BEEF-vdW on rescaled rev-vdW-DF2 geometries predicts that Si-terminated C54-TiSi2(111) with one Ti atom 1.8 Å below the surface replaced by Ru (axes a < b < c) (remark: the same calculation in rev-vdW-DF2 missed its lab check on pure metals; the clean surface is partly reconstructed) has a ΔE_sub (Ru from Ru(s), Ti to Ti(s)) of 0.67 eV and a segregation energy ΔE_seg referenced to a like site 4.7 Å beneath the surface (negative values favour this site) of 0.08 eV.

BEEF-vdW on rescaled rev-vdW-DF2 geometries predicts that one Ti atom filling a monovacancy 3.7 Å beneath the Rh(100) surface (remark: the same calculation in rev-vdW-DF2 missed its lab check on pure metals) has a ΔE_sub (Ti from Ti(s), Rh to Rh(s)) of -2.19 eV.

BEEF-vdW on rescaled rev-vdW-DF2 geometries predicts that Sb_Si in δ-Ni2Si(100) (Ni termination, depth 3.1 Å) (axes b < a < c) (remark: the same calculation in rev-vdW-DF2 missed its lab check on pure metals; the clean slab may be magnetic) has a substitutional impurity formation energy (μ_Sb set by gaseous SbH3 minus 3/2 H2, μ_Si by bulk solid Si) of 0.47 eV.

r2SCAN+rVV10 on rescaled rev-vdW-DF2 geometries predicts that the Al/Ru-terminated RuAl(110) slab with P substituted for one of its top-layer Ru atoms (remark: the same calculation in rev-vdW-DF2 missed its lab check on pure metals; the slab may have a lower magnetic state) has a substitutional impurity formation energy (μ_P set by gaseous PH3 minus 3/2 H2, μ_Ru by bulk solid Ru) of -0.98 eV and a segregation energy ΔE_seg referenced to a like site 4.2 Å beneath the surface (negative values favour this site) of -1.88 eV.

rev-vdW-DF2 gives As_Ni in NiAl(110) (Al/Ni-terminated, site depth 2.1 Å) (remark: this method missed its lab check on pure metals; metastable, as a structure with a displaced host atom lies lower) a substitution energy ΔE_sub (As source: AsH3 gas minus 3/2 H2, Ni sink: bulk ferromagnetic Ni) of 1.19 eV and a segregation energy ΔE_seg referenced to a like site 4.2 Å beneath the surface (negative values favour this site) of -0.68 eV.

r2SCAN+rVV10 on rescaled rev-vdW-DF2 geometries gives one chlorine atom incorporated on the aluminum sublattice of IrAl at 2.2 Å below the Al/Ir-terminated (110) face (remark: the same calculation in rev-vdW-DF2 missed its lab check on pure metals) an E_f(Cl_Al) vs. HCl(g) − 0.5 H2(g) and solid Al of 6.58 eV and a segregation energy ΔE_seg referenced to a like site 4.4 Å beneath the surface (negative values favour this site) of -1.31 eV.

r2SCAN+rVV10 on rescaled rev-vdW-DF2 geometries gives Mo in place of one Al atom in the top plane of the Al/Co-terminated CoAl(110) surface (remark: the same calculation in rev-vdW-DF2 missed its lab check on pure metals; the slab may have a lower magnetic state) a ΔE_sub (Mo from Mo(s), Al to Al(s)) of 1.64 eV and a segregation energy ΔE_seg referenced to a like site 4.1 Å beneath the surface (negative values favour this site) of -0.39 eV.

BEEF-vdW on rescaled rev-vdW-DF2 geometries predicts that one Ga atom filling a monovacancy 1.2 Å beneath the Cu(110) surface (remark: the same calculation in rev-vdW-DF2 missed its lab check on pure metals) has a substitutional impurity formation energy (μ_Ga set by gaseous GaH3 minus 3/2 H2, μ_Cu by bulk solid Cu) of -1.78 eV and a segregation energy ΔE_seg referenced to a like site 3.7 Å beneath the surface (negative values favour this site) of -0.11 eV.

rev-vdW-DF2 predicts that the Ti_Mo defect 1.1 Å beneath the Si-terminated surface of tetragonal MoSi2(112) (remark: this method missed its lab check on pure metals) has a ΔE_sub (Ti from Ti(s), Mo to Mo(s)) of -0.07 eV and a segregation energy ΔE_seg referenced to a like site 5.0 Å beneath the surface (negative values favour this site) of -0.43 eV.

RPBE on rescaled rev-vdW-DF2 geometries gives a single Sn_Si defect 1.9 Å beneath the Si-terminated TaSi2(10-12) surface (remark: the same calculation in rev-vdW-DF2 missed its lab check on pure metals) a formation energy of substitutional Sn on the Si site (relative to bulk solid α-Sn and Si) of 1.90 eV and a segregation energy ΔE_seg referenced to a like site 4.2 Å beneath the surface (negative values favour this site) of 0.08 eV.

r2SCAN+rVV10 on rescaled rev-vdW-DF2 geometries predicts that Ga in place of one Si atom 1.9 Å below the Si-terminated PtSi(011) surface (axes b < a < c) (remark: the same calculation in rev-vdW-DF2 missed its lab check on pure metals) has a substitutional impurity formation energy (μ_Ga set by gaseous GaH3 minus 3/2 H2, μ_Si by bulk solid Si) of -1.61 eV and a segregation energy ΔE_seg referenced to a like site 5.1 Å beneath the surface (negative values favour this site) of 0.27 eV.

RPBE on rescaled rev-vdW-DF2 geometries gives Zn-doped stepped Ru(10-15) (one dopant atom on the Ru site 3.9 Å below the surface) (remark: the same calculation in rev-vdW-DF2 missed its lab check on pure metals) a ΔE_sub (Zn from Zn(s), Ru to Ru(s)) of 0.39 eV.

RPBE on rescaled rev-vdW-DF2 geometries gives Br in place of one N atom 2.1 Å below the TiN(100) surface (remark: the same calculation in rev-vdW-DF2 missed its lab check on pure metals; run without spin, though it may be magnetic) a substitution energy (Br taken from gaseous HBr minus ½ H2, N returned to gaseous NH3 minus 3/2 H2) of 6.85 eV and a segregation energy ΔE_seg referenced to a like site 4.3 Å beneath the surface (negative values favour this site) of 0.51 eV.

RPBE on rescaled rev-vdW-DF2 geometries predicts that Br in place of one Al atom in the top plane of the Al/Sc-terminated Al3Sc(111) surface (Br relaxes off the site) (remark: the same calculation in rev-vdW-DF2 missed its lab check on pure metals; metastable, as the impurity lies lower away from the site) has an E_f(Br_Al) vs. HBr(g) − 0.5 H2(g) and solid Al of -0.24 eV and a segregation energy ΔE_seg referenced to a like site 4.9 Å beneath the surface (negative values favour this site) of -2.44 eV.

r2SCAN+rVV10 on rescaled rev-vdW-DF2 geometries predicts that one aluminum atom incorporated on the nickel sublattice of NiSi at 0.5 Å below the Ni/Si-terminated (111) face (axes b < a < c) (remark: the same calculation in rev-vdW-DF2 missed its lab check on pure metals) has a ΔE for host + Al(s) → host with Al replacing one Ni + Ni(s, ferromagnetic) of 0.34 eV and a segregation energy ΔE_seg referenced to a like site 4.0 Å beneath the surface (negative values favour this site) of -1.69 eV.

DFT (r2SCAN) predicts that Sn at an Ru site in a-Ru37Ta37N26 (mean over sites) (remark: not checked against measurements; a learned potential made the glass; only 2 sites gave a value) has a substitutional formation energy referenced to bulk Sn and bulk Ru of 0.53 eV.

RPBE on rescaled rev-vdW-DF2 geometries gives one Zr atom filling a monovacancy 2.1 Å beneath the Mo(110) surface (remark: the same calculation in rev-vdW-DF2 missed its lab check on pure metals) a ΔE_sub (Zr from Zr(s), Mo to Mo(s)) of -0.11 eV and a segregation energy ΔE_seg referenced to a like site 4.4 Å beneath the surface (negative values favour this site) of 0.08 eV.

RPBE on rescaled rev-vdW-DF2 geometries predicts that B_Si in CoSi(100) (Co/Si-terminated, site depth 4.4 Å) (remark: the same calculation in rev-vdW-DF2 missed its lab check on pure metals; the clean slab may be magnetic) has a substitutional impurity formation energy (μ_B set by gaseous BH3 minus 3/2 H2, μ_Si by bulk solid Si) of 0.68 eV.

RPBE on r2SCAN geometries gives Ag at an W site in a-W36Si14N50 (mean over sites) (remark: not checked against measurements; a learned potential made the glass; the glass settled further at some sites) a substitutional formation energy referenced to bulk Ag and bulk W of 1.30 eV.

RPBE on rescaled rev-vdW-DF2 geometries gives a single As_Si defect 4.1 Å beneath the Si-terminated NbSi2(10-12) surface (remark: the same calculation in rev-vdW-DF2 missed its lab check on pure metals) a substitutional impurity formation energy (μ_As set by gaseous AsH3 minus 3/2 H2, μ_Si by bulk solid Si) of -0.01 eV.

RPBE on rescaled rev-vdW-DF2 geometries predicts that substitutional Ru at a top-layer Al site of the Al-terminated Al3Ta(110) surface (remark: the same calculation in rev-vdW-DF2 missed its lab check on pure metals) has a ΔE_sub (Ru from Ru(s), Al to Al(s)) of 0.85 eV and a segregation energy ΔE_seg referenced to a like site 5.3 Å beneath the surface (negative values favour this site) of 0.22 eV.

RPBE on rescaled rev-vdW-DF2 geometries predicts that P in place of one Si atom in the top plane of the Co/Si-terminated CoSi2(110) surface (remark: the same calculation in rev-vdW-DF2 missed its lab check on pure metals) has a substitutional impurity formation energy (μ_P set by gaseous PH3 minus 3/2 H2, μ_Si by bulk solid Si) of -0.25 eV and a segregation energy ΔE_seg referenced to a like site 3.8 Å beneath the surface (negative values favour this site) of -0.52 eV.

BEEF-vdW on rescaled rev-vdW-DF2 geometries gives Ta_Ti in Al3Ti(110) (Al-terminated, site depth 4.0 Å) (remark: the same calculation in rev-vdW-DF2 missed its lab check on pure metals) a ΔE_sub (Ta from Ta(s), Ti to Ti(s)) of 0.23 eV.

RPBE on rescaled rev-vdW-DF2 geometries predicts that Mo-doped stepped Ir(211) (one dopant atom on the Ir site 2.2 Å below the surface) (remark: the same calculation in rev-vdW-DF2 missed its lab check on pure metals) has a ΔE_sub (Mo from Mo(s), Ir to Ir(s)) of -1.36 eV and a segregation energy ΔE_seg referenced to a like site 4.6 Å beneath the surface (negative values favour this site) of -0.29 eV.